At the RPBE//rev-vdW-DF2 level, SiH3Cl* → SiH2Cl* + H* on the Ni-terminated (100) surface of δ-Ni2Si (b < a < c setting) with 5.7 CO/nm² preadsorbed (1.05 nm² cell) (remark: not checked against measurements; the layer rearranges into a higher form than its reference, and a lower one may exist; it may split as it lands) shows a ΔE of reaction with adsorbates at infinite separation of 0.09 eV. At the HSE06-D3(BJ)//r²SCAN+rVV10 with a ωB97M-V cluster correction level, the etch step (*Si)2SiF2 + Br(g) → (*Si)SiBrF2 + *Si• (Br• breaking the Si-Si back bond; once the site has reacted with 1 F2) on silicon (100)-(2×1) with a single fluorine on each dimer atom (1.18 nm² cell) (remark: not checked against measurements; the path was followed in a higher electronic state; without the halogen atom's spin-orbit coupling) shows an energy of reaction, separated reactants to product of -1.31 eV. At the optB88-vdW//rev-vdW-DF2 level, the reaction Al(C2H5)(hfac)* → Al(hfac)* + C2H5* on Al/Cu-terminated θ-CuAl2(101) (hfac: hexafluoroacetylacetonate) (remark: this method puts whole depositions too far uphill) shows a ΔE of reaction with adsorbates at infinite separation of 0.66 eV. According to RPBE//r²SCAN+rVV10, the etch step *RuF3 + *F → RuF4(g) (the Ru is an adatom, and takes F from the terrace) on RuAl(110) with 9.0 F per nm² on its terrace (1.00 nm² cell) (remark: not checked against measurements; its electronic state is in doubt; other bonds change too; r2SCAN+rVV10's magnetism here may be an artefact; the initial surface has a lower form; the open-shell product is less sure) has a reaction energy to the separated products of 2.82 eV. At the rev-vdW-DF2//r²SCAN+rVV10 level, the reaction InCl3(g) → InCl2* + Cl* (dissociative adsorption) at the two atoms of one dimer (bare Ge and bare Ge) on hydrogen-passivated (2×1) reconstruction of the germanium (001) surface, outside the reaction site (2.56 nm² cell) (remark: not checked against measurements) shows a product energy referenced to the separated reactants of -2.03 eV. According to rev-vdW-DF2, *CCHCH2O + *O → *CCHCHO + *OH on Pt(111) (remark: not checked against measurements) has a ΔE of reaction with adsorbates at infinite separation of -0.56 eV. According to r²SCAN+rVV10//rev-vdW-DF2, the reaction CNH* → CN* + H* on Al-terminated Ni2Al3(10-11) (remark: not checked against measurements) has a ΔE of reaction with adsorbates at infinite separation of -0.07 eV. According to HSE06-D3(BJ)//r²SCAN+rVV10, the etch step H(g) → H (on the site's neighbour Si), with the surface's Si-Si parted (the first reaction of H• near the Si-Si back bond of (*Ge)(*GeF)(*Si)SiF) on Si0.5Ge0.5(100)-(2×1):F (one F per dimer atom) (near the site: one Si that starts bonded to Si at 2.35, Si at 2.36, Si at 2.37 and Ge at 2.40 Å, 1.22 nm² cell) (remark: not checked against measurements; one random arrangement of the alloy) has a relative energy of the product (separated reactants = 0) of -0.95 eV. At the r²SCAN+rVV10//rev-vdW-DF2 level, the reaction Ta((CH3)3CN)(HN(CH3)2)(N(CH3)2)N* → Ta((CH3)3CN)(N(CH3)2)N* + HN(CH3)2* on N-terminated ε-TaN(10-11) (remark: this method puts whole depositions too far uphill) shows a ΔE of reaction with adsorbates at infinite separation of -0.91 eV. At the r²SCAN+rVV10 level, the reaction Si-Si + CH3OH → Si-OCH3 + H-Si of one molecule with one Si-Si bond in hydrogenated a-SiC containing 42 atom % H (Si40C44H60 supercell) (at one 2.38 Å bond picked as typical, with the attacked Si bonded to 3 C and 1 Si, and the leaving Si to 3 C and 1 Si at angles of 97°, 109° and 115° to the bond) (remark: this method missed its lab check on reaction energies; the glass is a bond-switching model; other bonds change too) shows a product-state energy with the free molecule plus empty glass as the zero of energy (negative = more stable) of 0.77 eV. At the RPBE//rev-vdW-DF2 level, SiH3CH3* → SiH2CH3* + H* on F-precovered, Si-terminated Mo3Si(110) (17.7 F/nm²) (1.35 nm² cell) (remark: not checked against measurements; the surface itself rearranges; the layer rearranges into a higher form than its reference, and a lower one may exist; an adsorbed state may be short-lived) shows a ΔE of reaction with adsorbates at infinite separation of 1.91 eV. According to optB88-vdW//rev-vdW-DF2, the reaction Ti(N(CH3)2)Cl* → Ti(N(CH3)2)* + Cl* on Si/Ti-terminated C54-TiSi2(131) (axes a < b < c) (remark: this method puts whole depositions too far uphill) has a ΔE of reaction with adsorbates at infinite separation of 1.05 eV. At the RPBE//rev-vdW-DF2 level, TiCl2* + H* -> TiCl* + HCl* on Si/Ti-terminated Ti5Si3 (0001) (remark: this method puts whole depositions too far uphill; the program warned about an electronic state) shows a ΔE of reaction with adsorbates at infinite separation of 2.97 eV. According to PBE0-D3(BJ) on r²SCAN+rVV10 geometries, the reaction Al-N + H2 → Al-H + H-N of one molecule with one Al-N bond in Al3O3N with an amorphous structure (at one 1.93 Å bond picked for a low product, with the attacked Al bonded to 2 O and 2 N, and the leaving N to 4 Al at angles of 100°, 107° and 107° to the bond) (remark: the same calculation in r2SCAN+rVV10 missed its lab check on reaction energies; a learned potential made the glass; other bonds change too; the search is unsure in glasses with a metal) has a product-state energy with the free molecule plus empty glass as the zero of energy (negative = more stable) of -0.16 eV. At the RPBE//rev-vdW-DF2 level, the surface reaction SiH3CH2CHCH2_ads → CH2CHCH2_ads + SiH3_ads at the Co/Si-terminated (110) surface of CoSi2 (remark: not checked against measurements) shows a ΔE of reaction with adsorbates at infinite separation of -0.23 eV. According to HSE06-D3(BJ)//r²SCAN+rVV10, the etch step (*N)3SiF + HF(g) + HF(g) → (*N)2SiF2 + *NH + HF(g) (HF breaking the Si-N back bond, with a second HF as the proton's relay) on amorphous Si3N4 terminated with 4.3 F atoms and 4.3 NH groups per nm² (at the Si that starts bonded to F at 1.58, N at 1.73, N at 1.77 and N at 1.80 Å, whose 1.80 Å bond breaks, 1.16 nm² cell) (remark: not checked against measurements; its edge-sharing tetrahedra may be unusually reactive; one patch of a glass that a learned potential made; one site of one small amorphous model; the surface is metastable, as it has a lower form) has a reaction energy from separated reactants to separated products of -1.91 eV, a reaction energy before product desorption (relative to isolated reactants) of -2.54 eV and a desorption energy of the gas-phase product of 0.63 eV. According to r²SCAN+rVV10, the reaction Ti-O + NH3 → Ti-NH2 + H-O of one molecule with one Ti-O bond in SrTiO3 with an amorphous structure (at one 1.98 Å bond picked for a low transition state and for a low product, with the attacked Ti bonded to 5 O, and the leaving O to 3 Ti and 1 Sr at angles of 96°, 107° and 156° to the bond) (remark: this method missed its lab check on reaction energies; a learned potential made the glass; other bonds change too; the search is unsure in glasses with a metal; the attacked bond doesn't fully break) has a product-state energy with the free molecule plus empty glass as the zero of energy (negative = more stable) of -0.09 eV. According to r²SCAN+rVV10, the reaction O-H* + ZrCp(NMe2)3 → O-Zr(C5H5)(NMe2)2* + HNMe2 (first ligand exchange) on anatase TiO2(001) with a terminal hydroxyl coverage of 4.7 OH/nm² (1.28 nm² cell) (remark: not checked against measurements) has a reaction energy from separated reactants to separated products of -1.43 eV, a reaction energy from separated reactants to separated products, best site found of -1.87 eV, an energy of the adsorbed products relative to the separated reactants, before desorption of -1.74 eV and a desorption energy of the gaseous product of 0.31 eV. At the rev-vdW-DF2 level, the reaction HCOOH* → COOH* + H* on Ru(0001) precovered with 5.9 CH3 per nm² (1.02 nm² cell) (remark: not checked against measurements) shows a ΔE of reaction with adsorbates at infinite separation of -0.82 eV. According to r²SCAN+rVV10//rev-vdW-DF2, the reaction Cu(P(CH3)3)(acac)* + O* → Cu(P(CH3)3)* + CH3C(O)2CHC(CH3)O* on Cu(111) (acac: acetylacetonate) (remark: this method puts whole depositions too far uphill) has a ΔE of reaction with adsorbates at infinite separation of 0.54 eV. At the rev-vdW-DF2//r²SCAN+rVV10 level, the reaction B-O-H* + InMe3 → B-O-InMe2* + CH4 (next cycle's ligand exchange; following O-H* + BCl3 → O-BCl2* + HCl and then O-BCl2* + H2O → O-BCl(OH)* + HCl and then O-BCl(OH)* + H2O → O-B(OH)2* + HCl; the grafted B is bonded to one O of the surface) on α-cristobalite SiO2(101) with a single-silanol density of 4.9 nm⁻² (1.63 nm² cell) (remark: not checked against measurements; other bonds change too) shows a reaction energy from separated reactants to separated products of -1.57 eV, a reaction energy ΔE_r before product desorption, referenced to the separated reactants of -1.61 eV and a desorption energy of the gas-phase product of 0.03 eV. At the optB88-vdW//rev-vdW-DF2 level, the reaction Mo((CH3)3CN)2(N(CH3)2)2* → Mo((CH3)3CN)2(N(CH3)2)* + N(CH3)2* on Si-terminated Mo5Si3(110) (remark: this method puts whole depositions too far uphill) shows a ΔE of reaction with adsorbates at infinite separation of -1.28 eV. At the r²SCAN on r²SCAN+rVV10 geometries level, the reaction Si-O + HBr → Si-Br + H-O of one molecule with one Si-O bond in a-SiO2 with OH:Si = 1:6 (Si36O75H6 cell) (at one 1.61 Å bond picked as typical, with the attacked Si bonded to 4 O, and the leaving O to 2 Si at an angle of 170° to the bond) (remark: the same calculation in r2SCAN+rVV10 missed its lab check on reaction energies; the glass is a bond-switching model; the attacked bond doesn't fully break) shows a product-state energy with the free molecule plus empty glass as the zero of energy (negative = more stable) of 1.61 eV. According to rev-vdW-DF2, cleavage of iodine from surface-bound AlClI, with AlCl and I both staying adsorbed, on NiAl(100) terminated by aluminum (remark: this method puts whole depositions too far uphill) has a ΔE of reaction with adsorbates at infinite separation of -0.65 eV. According to HSE06-D3(BJ)//r²SCAN+rVV10, the reaction SH* → S* + H* (decomposition of an adsorbed fragment; the group's H moves to a surface As atom that is bonded to its site) at two bonded surface atoms (Ga-SH and As-H) on otherwise bare GaAs(110) (1.35 nm² cell) (remark: not checked against measurements) has an energy change of the reaction of 1.30 eV and a ΔE to the best-site product found of 0.82 eV. According to RPBE//rev-vdW-DF2, the reaction HfCp(NH)Cl2* → HfCpNCl2* + H* on Hf/N-terminated HfN(100) (remark: this method puts whole depositions too far uphill) has a ΔE of reaction with adsorbates at infinite separation of 0.34 eV. At the r²SCAN+rVV10 level, the reaction Si-O + CH3OH → Si-OCH3 + H-O of one molecule with one Si-O bond in borophosphosilicate glass (Si28B6P4O75, B:P:Si = 3:2:14) (mean over 3 typical bonds) (remark: this method missed its lab check on reaction energies; the glass is a bond-switching model) shows a product-state energy with the free molecule plus empty glass as the zero of energy (negative = more stable) of 0.41 eV. According to rev-vdW-DF2, the CH2CH* → C2H2* + H* elementary reaction on Si-terminated ZrSi2 ((021) facet, axes c < a < b) (remark: not checked against measurements) has a ΔE of reaction with adsorbates at infinite separation of 0.07 eV. According to RPBE//r²SCAN+rVV10, the etch step *Ga + *OH + HBr(g) → *Ga-Br + H2O(g) (HBr turning OH into H2O) on OH/H2O-terminated GaN(0001) (3:1 ratio, one ligand on every top Ga) (1.05 nm² cell) (remark: not checked against measurements; the polar slab has an unscreened field; the surface is metastable, as it has a lower form) has an overall reaction energy at the most favorable site found, separated reactants to separated products of -0.44 eV. At the r²SCAN on r²SCAN+rVV10 geometries level, the reaction B-N + CH3OH → B-OCH3 + H-N of one molecule with one B-N bond in a-SiBCN (8 at.% H, Si28B24N54C8H10 supercell) (at one 1.51 Å bond picked as typical, with the attacked B bonded to 2 N and 1 C, and the leaving N to 1 B and 2 Si at angles of 124° and 140° to the bond) (remark: the same calculation in r2SCAN+rVV10 missed its lab check on reaction energies; the glass is a bond-switching model; this glass's gap and easiest reactions may be those of defects; the attacked bond doesn't fully break) shows a product-state energy with the free molecule plus empty glass as the zero of energy (negative = more stable) of 0.51 eV. According to rev-vdW-DF2, the reaction HCHO* → CH2* + O* on Mo(110) precovered with 1.7 C6H6 per nm² (1.75 nm² cell) (remark: not checked against measurements) has a ΔE of reaction with adsorbates at infinite separation of -1.60 eV. At the rev-vdW-DF2 level, the SiH3CH3* → SiH2CH3* + H* step on Ni/Si-terminated NiSi(111) carrying 1.9 preadsorbed N,N'-dimethylacetamidinate (Me-amd) ligands per nm² (1.54 nm² cell, Me-amd: N,N'-dimethylacetamidinate) (remark: not checked against measurements; the layer rearranges into a higher form than its reference, and a lower one may exist; the search may have missed a lower arrangement of the layer) shows a ΔE of reaction with adsorbates at infinite separation of -0.97 eV.